Relaxed structures from a DFT study of F on C's site next to Ti on Si's site in SiC (P63mc)

They can include metastable forms and reference structures, such as a clean host or a free molecule. Learned potentials proposed many of the starting structures, and made any amorphous part.

A periodic cell (C199FSi199Ti, charge +3), relaxed in HSE06:
400
Lattice="15.3642 0 0 -7.6821 13.3058 0 0 0 20.1129" pbc="T T T"
C 0 -0.001 1.885
C 3.074 -0.001 1.884
C 6.146 0.001 1.885
C 9.218 0.001 1.885
C 12.292 0.001 1.887
C -1.537 2.662 1.885
C 1.538 2.661 1.885
C 4.612 2.663 1.884
C 7.683 2.662 1.885
C 10.755 2.662 1.887
C -3.074 5.324 1.884
C 0 5.325 1.884
C 3.076 5.325 1.883
C 6.147 5.324 1.885
C 9.218 5.323 1.885
C -4.61 7.984 1.885
C -1.538 7.986 1.883
C 1.538 7.986 1.883
C 4.61 7.985 1.885
C 7.682 7.984 1.885
C -6.146 10.645 1.885
C -3.073 10.645 1.885
C 0 10.646 1.885
C 3.074 10.646 1.885
C 6.146 10.645 1.885
Si 0 1.771 2.494
Si 3.08 1.771 2.496
Si 6.148 1.774 2.508
Si 9.217 1.773 2.508
Si 12.288 1.773 2.501
Si -1.54 4.438 2.494
Si 1.541 4.439 2.491
Si 4.613 4.437 2.506
Si 7.683 4.436 2.509
Si 10.752 4.437 2.507
Si -3.074 7.1 2.506
Si 0 7.106 2.495
Si 3.075 7.1 2.506
Si 6.147 7.098 2.51
Si 9.218 7.098 2.51
Si -4.609 9.758 2.509
Si -1.537 9.761 2.508
Si 1.537 9.761 2.508
Si 4.61 9.759 2.509
Si 7.682 9.757 2.51
Si -6.144 12.417 2.506
Si -3.071 12.418 2.508
Si 0 12.419 2.509
Si 3.071 12.418 2.508
Si 6.145 12.417 2.507
C 0.001 1.774 4.404
C 3.084 1.769 4.399
C 6.148 1.774 4.404
C 9.218 1.773 4.404
C 12.286 1.772 4.41
C -1.537 4.438 4.403
C 1.54 4.439 4.396
C 4.611 4.436 4.405
C 7.683 4.436 4.405
C 10.755 4.436 4.405
C -3.073 7.099 4.403
C 0 7.113 4.396
C 3.073 7.098 4.405
C 6.146 7.098 4.405
C 9.219 7.097 4.405
C -4.609 9.759 4.404
C -1.537 9.761 4.404
C 1.537 9.761 4.404
C 4.609 9.759 4.405
C 7.682 9.758 4.405
C -6.144 12.419 4.404
C -3.072 12.419 4.405
C 0 12.42 4.405
C 3.071 12.42 4.404
C 6.146 12.419 4.406
Si 6.148 0 5.021
Si 9.217 0 5.022
Si 1.557 2.655 4.958
Si 4.62 2.663 5.016
Si 7.683 2.662 5.02
Si 10.744 2.664 5.017
Si 13.817 2.656 4.969
Si 0.003 5.348 4.957
Si 3.083 5.329 5.013
Si 6.15 5.326 5.02
Si 9.216 5.325 5.022
Si 12.282 5.331 5.012
Si -1.542 7.993 5.016
Si 1.543 7.994 5.016
Si 4.613 7.986 5.021
Si 7.682 7.984 5.022
Si 10.751 7.986 5.02
Si -3.074 10.645 5.02
Si 0 10.647 5.021
Si 3.073 10.646 5.02
Si 6.146 10.642 5.022
Si 9.218 10.641 5.02
Si -4.605 13.298 5.016
Si 4.605 13.296 5.018
Si 7.684 13.294 5.012
C 3.073 0.003 6.912
C 6.145 0 6.912
C 9.217 -0.001 6.912
C 1.553 2.659 6.905
C 4.611 2.66 6.91
C 7.681 2.659 6.91
C 10.75 2.658 6.908
C -3.075 5.329 6.91
C 0.004 5.345 6.898
C 3.076 5.324 6.915
C 6.147 5.323 6.912
C 9.218 5.322 6.913
C -4.61 7.986 6.911
C -1.536 7.985 6.911
C 1.536 7.987 6.909
C 4.61 7.985 6.912
C 7.682 7.984 6.912
C -6.145 10.644 6.911
C -3.073 10.646 6.911
C -0.001 10.645 6.912
C 3.071 10.646 6.91
C 6.145 10.646 6.913
C -7.677 13.302 6.911
C 4.603 13.304 6.908
C -1.538 2.661 6.961
Si 0.016 3.564 7.126
Si 13.824 0.839 7.528
Si 1.538 0.87 7.519
Si 4.616 0.884 7.535
Si 7.681 0.886 7.54
Si 10.746 0.883 7.54
Si 3.098 3.558 7.521
Si 6.153 3.551 7.534
Si 9.21 3.55 7.54
Si 12.247 3.569 7.528
Si -1.553 6.223 7.523
Si 1.558 6.228 7.523
Si 4.621 6.217 7.539
Si 7.683 6.213 7.54
Si 10.743 6.219 7.539
Si -3.078 8.875 7.535
Si 0 8.878 7.536
Si 3.078 8.876 7.536
Si 6.148 8.87 7.54
Si 9.217 8.87 7.539
Si -4.61 11.526 7.534
Si -1.536 11.532 7.539
Si 1.535 11.532 7.54
Si 4.605 11.524 7.54
Si 7.684 11.518 7.539
C 13.815 0.8 9.412
C 1.518 0.895 9.425
C 4.61 0.886 9.433
C 7.678 0.886 9.433
C 10.745 0.882 9.433
C 9.203 3.549 9.433
C 3.091 3.559 9.425
C 6.153 3.555 9.429
C 12.209 3.579 9.415
C -1.539 6.2 9.426
C 1.553 6.221 9.425
C 4.611 6.211 9.433
C 7.682 6.212 9.433
C 10.748 6.219 9.433
C -3.079 8.872 9.43
C -0.001 8.871 9.433
C 3.079 8.873 9.43
C 6.147 8.87 9.433
C 9.217 8.87 9.432
C -4.613 11.526 9.43
C -1.539 11.53 9.433
C 1.533 11.529 9.433
C 4.601 11.518 9.433
C 7.687 11.521 9.433
F 0.087 3.768 9.49
Ti -1.516 2.675 9.977
Si 4.666 2.65 10.066
Si 10.712 2.646 10.069
Si 7.681 2.656 10.061
Si 3.096 5.34 10.074
Si 6.153 5.328 10.06
Si 9.211 5.323 10.06
Si 12.261 5.34 10.077
Si 0.016 5.602 10.15
Si -1.547 8.02 10.064
Si 1.55 8.027 10.064
Si 4.615 7.988 10.06
Si 7.681 7.984 10.059
Si 10.747 7.99 10.062
Si -3.069 10.645 10.06
Si 3.066 10.644 10.061
Si 6.141 10.637 10.06
Si 9.218 10.633 10.063
Si -0.002 10.651 10.06
Si -4.574 13.271 10.068
Si -1.528 13.299 10.061
Si 1.526 13.299 10.06
Si 4.574 13.277 10.068
Si 7.675 13.269 10.079
Si 1.865 2.491 10.189
C 6.145 -0.001 11.943
C 4.613 2.66 11.945
C 7.68 2.661 11.943
C 10.747 2.66 11.945
C 0.001 5.319 11.945
C 3.078 5.325 11.943
C 6.147 5.323 11.942
C 9.217 5.323 11.942
C 12.286 5.327 11.946
C -4.611 7.985 11.943
C -1.539 7.984 11.943
C 1.537 7.985 11.943
C 4.61 7.984 11.941
C 7.682 7.983 11.942
C -6.145 10.642 11.943
C -3.075 10.643 11.942
C -0.002 10.644 11.943
C 3.071 10.643 11.943
C 6.145 10.643 11.942
C -4.609 13.303 11.945
C 1.534 13.304 11.943
C 4.605 13.3 11.944
C 7.684 13.298 11.947
C 1.534 2.664 11.953
C 13.826 2.66 11.965
Si -0.009 1.749 12.587
Si 3.111 1.751 12.61
Si 6.156 1.769 12.583
Si 9.211 1.77 12.581
Si 12.27 1.762 12.579
Si -1.558 4.443 12.586
Si 4.622 4.438 12.583
Si 7.683 4.435 12.578
Si 10.743 4.434 12.581
Si 1.557 4.452 12.588
Si -3.082 7.105 12.584
Si -0.001 7.13 12.6
Si 3.08 7.107 12.582
Si 6.148 7.098 12.577
Si 9.215 7.097 12.577
Si -4.61 9.756 12.58
Si -1.538 9.765 12.58
Si 1.536 9.766 12.581
Si 4.608 9.758 12.577
Si 7.681 9.754 12.578
Si -6.144 12.405 12.585
Si -3.064 12.411 12.582
Si 0 12.417 12.579
Si 3.065 12.414 12.581
Si 6.137 12.408 12.581
C 0.003 1.773 14.463
C 3.074 1.774 14.475
C 6.146 1.773 14.467
C 9.217 1.773 14.466
C 12.288 1.773 14.464
C -1.536 4.438 14.463
C 1.536 4.435 14.46
C 4.609 4.435 14.465
C 7.682 4.435 14.464
C 10.754 4.435 14.464
C -3.074 7.098 14.466
C 0 7.097 14.47
C 3.073 7.097 14.464
C 6.145 7.096 14.464
C 9.218 7.096 14.464
C -4.61 9.758 14.465
C -1.537 9.757 14.465
C 1.536 9.758 14.466
C 4.609 9.758 14.464
C 7.681 9.757 14.464
C -6.145 12.418 14.466
C -3.073 12.418 14.466
C -0.001 12.418 14.465
C 3.071 12.418 14.466
C 6.145 12.419 14.465
Si 9.217 -0.001 15.092
Si 1.535 2.661 15.095
Si 4.617 2.664 15.096
Si 7.683 2.662 15.092
Si 10.751 2.661 15.091
Si 13.824 2.66 15.088
Si -0.001 5.324 15.094
Si 3.077 5.325 15.092
Si 6.149 5.325 15.09
Si 9.216 5.324 15.09
Si 12.286 5.325 15.092
Si -1.542 7.987 15.094
Si 1.541 7.988 15.094
Si 4.612 7.985 15.09
Si 7.682 7.983 15.089
Si 10.751 7.984 15.091
Si -3.074 10.643 15.092
Si -0.001 10.646 15.091
Si 3.073 10.644 15.091
Si 6.145 10.642 15.09
Si 9.217 10.64 15.091
Si -4.608 13.297 15.097
Si -1.535 13.304 15.092
Si 4.606 13.302 15.091
Si 7.681 13.299 15.093
C 0 0 16.972
C 3.073 0 16.974
C 6.146 0 16.973
C 9.218 0 16.973
C 12.291 0 16.972
C -1.537 2.661 16.968
C 1.536 2.662 16.971
C 4.61 2.661 16.974
C 7.682 2.661 16.973
C 10.755 2.661 16.972
C -3.073 5.322 16.971
C 0 5.322 16.971
C 3.072 5.322 16.971
C 6.146 5.323 16.971
C 9.218 5.322 16.972
C -4.61 7.984 16.972
C -1.537 7.984 16.973
C 1.536 7.984 16.972
C 4.609 7.984 16.971
C 7.682 7.984 16.971
C -6.146 10.645 16.972
C -3.073 10.645 16.972
C 0 10.645 16.972
C 3.073 10.645 16.972
C 6.145 10.645 16.972
Si 1.536 0.886 17.601
Si 4.611 0.886 17.602
Si 7.682 0.887 17.602
Si 10.754 0.887 17.601
Si 13.826 0.886 17.6
Si -0.001 3.548 17.6
Si 3.074 3.549 17.601
Si 6.148 3.55 17.602
Si 9.218 3.549 17.602
Si 12.29 3.548 17.6
Si -1.538 6.211 17.6
Si 1.537 6.211 17.601
Si 4.611 6.211 17.6
Si 7.682 6.21 17.601
Si 10.753 6.21 17.601
Si -3.075 8.871 17.602
Si 0 8.872 17.602
Si 3.074 8.872 17.601
Si 6.146 8.871 17.601
Si 9.217 8.87 17.602
Si -4.61 11.53 17.602
Si -1.536 11.532 17.602
Si 1.536 11.532 17.602
Si 4.609 11.531 17.601
Si 7.681 11.53 17.601
C 1.536 0.887 19.491
C 4.61 0.888 19.492
C 7.682 0.888 19.492
C 10.755 0.888 19.492
C 13.828 0.888 19.491
C 0 3.549 19.491
C 3.073 3.549 19.491
C 6.146 3.549 19.492
C 9.219 3.549 19.492
C 12.291 3.549 19.491
C -1.537 6.21 19.49
C 1.537 6.21 19.491
C 4.61 6.21 19.49
C 7.682 6.21 19.491
C 10.755 6.21 19.491
C -3.074 8.871 19.491
C 0 8.871 19.491
C 3.074 8.871 19.491
C 6.146 8.871 19.491
C 9.218 8.871 19.492
C -4.609 11.532 19.492
C -1.537 11.532 19.492
C 1.536 11.532 19.492
C 4.609 11.532 19.492
C 7.682 11.532 19.491
Si 0 -0.001 20.107
Si 3.074 -0.001 20.108
Si 6.147 0 20.11
Si 9.218 0 20.11
Si 12.29 0 20.109
Si -1.538 2.661 20.105
Si 1.537 2.661 20.105
Si 4.612 2.662 20.108
Si 7.683 2.661 20.11
Si 10.754 2.661 20.109
Si -3.074 5.324 20.107
Si 0 5.325 20.105
Si 3.075 5.324 20.106
Si 6.147 5.323 20.11
Si 9.218 5.323 20.11
Si -4.61 7.984 20.11
Si -1.537 7.986 20.107
Si 1.538 7.986 20.107
Si 4.61 7.985 20.11
Si 7.682 7.984 20.111
Si -6.146 10.644 20.11
Si -3.073 10.645 20.11
Si 0 10.646 20.11
Si 3.073 10.646 20.11
Si 6.145 10.645 20.11

A periodic cell (C199FSi199Ti, charge +1), relaxed in HSE06:
400
Lattice="15.3642 0 0 -7.6821 13.3058 0 0 0 20.1129" pbc="T T T"
Si 3.072 -0.001 0
Si 6.145 0 0.001
Si 1.535 2.661 -0.001
Si 4.609 2.661 0.001
Si -0.002 5.322 -0.001
Si 3.073 5.322 0.002
Si 6.145 5.323 0.001
Si -1.538 7.983 0
Si 1.536 7.983 0.001
Si 4.609 7.984 0.001
Si 7.681 7.983 0
Si 10.753 7.983 0
Si -3.074 10.644 0.003
Si -0.001 10.645 0.001
Si 9.217 10.643 0
C 1.531 2.659 1.885
C 4.604 2.66 1.887
C 7.675 2.66 1.883
C 10.744 2.66 1.873
C 13.819 2.656 1.878
C -0.005 5.319 1.885
C 3.069 5.32 1.888
C 6.141 5.321 1.888
C 9.213 5.321 1.883
C 12.285 5.321 1.881
C -1.54 7.981 1.886
C 1.533 7.98 1.887
C 4.605 7.981 1.888
C 7.678 7.981 1.886
C 10.75 7.982 1.885
C -3.076 10.643 1.889
C -0.004 10.642 1.887
C 3.068 10.639 1.883
C 6.141 10.641 1.883
C 9.214 10.642 1.885
C -4.613 13.304 1.886
C -1.542 13.304 1.887
C 1.53 13.302 1.88
C 4.602 13.297 1.873
C 7.677 13.302 1.881
Si -0.007 1.77 2.504
Si 3.067 1.771 2.512
Si 6.139 1.772 2.512
Si 9.209 1.77 2.504
Si 12.275 1.765 2.489
Si -1.544 4.432 2.504
Si 1.531 4.433 2.511
Si 4.604 4.434 2.515
Si 7.677 4.433 2.512
Si 10.748 4.432 2.506
Si -3.078 7.095 2.509
Si -0.005 7.093 2.512
Si 3.069 7.093 2.515
Si 6.142 7.095 2.514
Si 9.214 7.094 2.512
Si -4.614 9.755 2.513
Si -1.541 9.754 2.515
Si 1.531 9.753 2.512
Si 4.605 9.755 2.512
Si 7.678 9.755 2.512
Si -6.15 12.416 2.509
Si -3.078 12.417 2.515
Si -0.006 12.416 2.512
Si 3.064 12.413 2.504
Si 6.14 12.415 2.506
C -0.015 1.768 4.397
C 3.062 1.771 4.405
C 6.133 1.771 4.406
C 9.2 1.766 4.395
C 12.258 1.755 4.368
C -1.549 4.426 4.397
C 1.529 4.431 4.405
C 4.601 4.433 4.41
C 7.675 4.432 4.406
C 10.746 4.431 4.4
C -3.079 7.095 4.402
C -0.009 7.089 4.405
C 3.066 7.091 4.41
C 6.14 7.094 4.408
C 9.213 7.093 4.405
C 1.527 9.749 4.406
C -4.615 9.754 4.406
C -1.544 9.752 4.409
C 4.602 9.753 4.406
C 7.676 9.755 4.405
C -6.151 12.414 4.402
C -3.082 12.416 4.409
C -0.011 12.413 4.405
C 3.057 12.407 4.395
C 6.137 12.414 4.4
Si 13.788 2.638 4.975
Si 1.521 2.658 5.018
Si 4.598 2.657 5.024
Si 7.67 2.657 5.021
Si 10.734 2.651 5.003
Si -0.011 5.311 5.017
Si 3.064 5.318 5.027
Si 6.14 5.32 5.026
Si 9.211 5.319 5.023
Si 12.283 5.322 5.012
Si -1.543 7.977 5.025
Si 1.527 7.976 5.024
Si 4.604 7.98 5.026
Si 7.677 7.981 5.025
Si 10.749 7.981 5.023
Si -3.08 10.641 5.026
Si -0.008 10.639 5.025
Si 3.063 10.636 5.021
Si 6.139 10.641 5.023
Si 9.213 10.641 5.023
Si -4.618 13.304 5.025
Si -1.545 13.302 5.025
Si 1.524 13.299 5.018
Si 4.59 13.294 5.003
Si 7.677 13.299 5.012
C 13.736 2.608 6.837
C 3.061 0 6.921
C 10.719 2.648 6.89
C 1.513 2.658 6.908
C 4.593 2.658 6.917
C 7.665 2.657 6.909
C -0.014 5.305 6.908
C 3.062 5.316 6.926
C 6.139 5.32 6.915
C 9.213 5.32 6.912
C 12.285 5.326 6.902
C -1.542 7.973 6.921
C 1.525 7.971 6.916
C 4.604 7.979 6.915
C 7.678 7.982 6.913
C 10.75 7.982 6.912
C -3.079 10.641 6.917
C -0.008 10.638 6.914
C 3.06 10.632 6.909
C 6.14 10.641 6.912
C 9.215 10.642 6.912
C -1.547 13.302 6.914
C 1.522 13.298 6.907
C 4.58 13.281 6.89
C 7.682 13.299 6.902
Si 13.801 0.839 7.49
Si 1.524 0.897 7.531
Si 4.602 0.884 7.54
Si 7.672 0.883 7.538
Si 10.739 0.878 7.527
Si -0.107 3.487 7.465
Si 3.053 3.54 7.532
Si 6.135 3.547 7.538
Si 9.198 3.544 7.535
Si 12.236 3.549 7.49
Si -1.534 6.194 7.531
Si 1.519 6.197 7.532
Si 4.606 6.208 7.542
Si 7.678 6.209 7.54
Si 10.748 6.21 7.538
Si -3.078 8.866 7.539
Si -0.006 8.866 7.54
Si 3.066 8.863 7.538
Si 6.143 8.868 7.54
Si 9.215 8.869 7.54
Si -4.616 11.53 7.539
Si -1.542 11.528 7.541
Si 1.528 11.526 7.538
Si 4.595 11.517 7.535
Si 7.679 11.526 7.538
C 13.823 0.786 9.372
C 1.516 0.924 9.446
C 4.61 0.889 9.438
C 7.679 0.886 9.432
C 10.748 0.883 9.421
C 9.205 3.547 9.428
C 3.101 3.56 9.441
C 6.153 3.554 9.433
C 12.202 3.595 9.372
C -1.515 6.173 9.446
C 1.561 6.228 9.441
C 4.618 6.215 9.437
C 7.686 6.213 9.433
C 10.755 6.222 9.433
C -3.072 8.866 9.436
C 0.002 8.87 9.438
C 3.081 8.875 9.433
C 6.15 8.873 9.433
C 9.221 8.872 9.434
C -4.613 11.535 9.436
C -1.538 11.531 9.436
C 1.534 11.529 9.432
C 4.601 11.521 9.428
C 7.693 11.526 9.433
Ti -1.427 2.724 9.713
Si 10.738 2.655 10.045
Si 4.595 13.295 10.045
Si 4.654 2.657 10.068
Si 7.685 2.659 10.057
F 0.397 3.777 10.082
Si 3.104 5.34 10.077
Si 6.157 5.327 10.06
Si 9.22 5.322 10.054
Si 12.272 5.324 10.068
Si -4.613 7.988 10.061
Si -1.536 8.005 10.072
Si 1.554 8.024 10.068
Si 4.619 7.991 10.059
Si 7.685 7.986 10.057
Si -6.144 10.64 10.061
Si -3.069 10.647 10.061
Si 3.072 10.648 10.057
Si 6.146 10.646 10.054
Si 0 10.651 10.06
Si -4.591 13.296 10.072
Si -1.531 13.303 10.06
Si 1.533 13.304 10.052
Si 7.674 13.289 10.068
Si 1.788 2.573 10.205
Si 0.049 5.585 10.205
C 0.01 0.003 11.944
C 6.153 0.002 11.945
C 9.227 0.005 11.937
C 12.306 0.01 11.926
C -1.485 2.691 11.893
C 7.695 2.664 11.942
C 10.771 2.669 11.926
C -3.065 5.33 11.944
C 6.155 5.326 11.944
C 9.226 5.326 11.939
C -4.604 7.988 11.945
C 4.617 7.99 11.944
C 7.688 7.987 11.942
C -6.139 10.647 11.945
C -3.069 10.647 11.944
C 6.152 10.65 11.939
C 0.005 10.65 11.945
C 3.081 10.655 11.942
C 3.084 0 11.953
C 1.597 2.651 12.015
C 4.629 2.661 11.953
C 3.089 5.332 11.954
C 0.021 5.38 12.014
C -1.531 7.994 11.953
C 1.546 8.001 11.953
Si 12.335 1.799 12.526
Si 0.003 1.78 12.569
Si 3.123 1.755 12.63
Si 6.168 1.775 12.581
Si 9.236 1.779 12.567
Si -1.53 4.435 12.569
Si 4.629 4.439 12.585
Si 7.693 4.438 12.573
Si 10.761 4.438 12.569
Si 1.57 4.455 12.616
Si -3.071 7.103 12.58
Si 0.009 7.15 12.63
Si 3.085 7.112 12.585
Si 6.154 7.102 12.575
Si 9.223 7.099 12.573
Si -4.605 9.76 12.578
Si -1.533 9.771 12.581
Si 1.548 9.777 12.581
Si 4.617 9.766 12.573
Si 7.687 9.761 12.573
Si -6.139 12.417 12.58
Si -3.06 12.416 12.581
Si 0.01 12.425 12.574
Si 3.085 12.432 12.567
Si 6.151 12.423 12.569
C 12.307 1.783 14.437
C 0.013 1.778 14.462
C 3.094 1.771 14.497
C 6.157 1.776 14.468
C 9.23 1.779 14.457
C -1.527 4.445 14.462
C 1.548 4.442 14.485
C 4.617 4.437 14.471
C 7.689 4.438 14.463
C 10.763 4.44 14.458
C -3.066 7.103 14.467
C 0.008 7.116 14.497
C 3.079 7.103 14.471
C 6.151 7.1 14.465
C 9.224 7.1 14.463
C -4.604 9.761 14.466
C -1.531 9.764 14.469
C 1.544 9.767 14.468
C 4.615 9.763 14.463
C 7.687 9.761 14.463
C -6.137 12.422 14.467
C -3.065 12.42 14.469
C 0.008 12.423 14.464
C 3.082 12.427 14.458
C 6.153 12.423 14.458
Si 0.007 0.004 15.086
Si 6.154 0.002 15.091
Si 9.228 0.006 15.083
Si 12.301 0.012 15.074
Si -1.528 2.666 15.078
Si 1.545 2.66 15.098
Si 4.627 2.665 15.103
Si 7.694 2.664 15.086
Si 10.769 2.664 15.074
Si -3.067 5.327 15.085
Si 0.004 5.331 15.098
Si 3.085 5.33 15.101
Si 6.155 5.327 15.09
Si 9.226 5.325 15.085
Si -4.606 7.987 15.089
Si -1.537 7.995 15.102
Si 1.548 7.998 15.103
Si 4.618 7.99 15.09
Si 7.688 7.987 15.087
Si -6.141 10.646 15.089
Si -3.069 10.647 15.092
Si 6.152 10.65 15.085
Si 0.006 10.652 15.091
Si 3.082 10.654 15.086
Si -4.6 13.3 15.102
C 0.004 0.002 16.969
C 6.149 0.001 16.973
C 9.222 0.002 16.967
C 12.296 0.005 16.962
C -1.532 2.664 16.965
C 1.541 2.663 16.977
C 4.617 2.664 16.981
C 7.687 2.663 16.97
C 10.761 2.663 16.962
C -3.069 5.325 16.969
C 0.004 5.326 16.977
C 3.079 5.326 16.979
C 6.15 5.325 16.973
C 9.223 5.325 16.968
C -4.607 7.986 16.972
C -1.536 7.988 16.98
C 1.542 7.989 16.981
C 4.614 7.987 16.973
C 7.685 7.986 16.971
C -6.143 10.646 16.972
C -3.07 10.646 16.975
C 0.003 10.647 16.973
C 3.077 10.649 16.97
C 6.149 10.647 16.968
C -4.605 13.304 16.98
Si 1.539 0.887 17.604
Si 4.614 0.888 17.606
Si 7.686 0.889 17.599
Si 10.759 0.89 17.593
Si 13.831 0.89 17.595
Si 0.002 3.55 17.601
Si 9.224 3.55 17.595
Si 12.295 3.55 17.595
Si 3.078 3.55 17.606
Si 6.153 3.551 17.604
Si -1.535 6.212 17.604
Si 1.54 6.213 17.606
Si 4.615 6.213 17.605
Si 7.686 6.212 17.6
Si 10.757 6.211 17.599
Si -3.073 8.873 17.606
Si 0.003 8.874 17.606
Si 3.079 8.875 17.604
Si 6.149 8.873 17.6
Si 9.22 8.872 17.601
Si -4.607 11.531 17.606
Si -1.534 11.533 17.604
Si 1.54 11.535 17.599
Si 4.613 11.536 17.595
Si 7.684 11.533 17.599
C 1.536 0.886 19.493
C 4.609 0.887 19.495
C 7.681 0.887 19.49
C 10.754 0.887 19.484
C 13.827 0.886 19.486
C -0.001 3.548 19.491
C 3.072 3.549 19.495
C 6.146 3.549 19.493
C 9.217 3.549 19.485
C 12.29 3.548 19.486
C -1.538 6.21 19.493
C 1.536 6.209 19.495
C 4.61 6.21 19.495
C 7.681 6.21 19.491
C 10.754 6.21 19.49
C -3.075 8.871 19.495
C 0 8.871 19.495
C 3.074 8.87 19.493
C 6.145 8.87 19.491
C 9.217 8.87 19.492
C -4.61 11.53 19.495
C -1.537 11.531 19.494
C 1.536 11.531 19.49
C 4.609 11.53 19.485
C 7.682 11.531 19.49
Si 9.217 -0.001 20.107
Si 15.362 -0.001 20.109
Si 7.681 2.661 20.11
Si 10.751 2.661 20.102
Si 13.825 2.66 20.106
Si 9.217 5.322 20.109
Si 12.289 5.322 20.109
Si 3.072 10.644 20.11
Si 6.144 10.644 20.109
Si 4.607 13.303 20.102
